Computed values

A Ga atom (bonded to 4 O; 2.57 Å from the defect) at an O vacancy (charge +2; the missing O was bonded to 2 Ga and 1 Zn; nearest metals Zn at 1.6 Å, Ga at 2.3 Å, Ga at 2.3 Å, Ga at 2.6 Å and Ga at 3.2 Å) in InGaZnO4 in the amorphous state was studied in HSE06 on r²SCAN geometries (remark: such values missed their lab check; a learned potential made the glass), where its ⁷¹Ga quadrupolar coupling constant C_Q equals 26.8 MHz.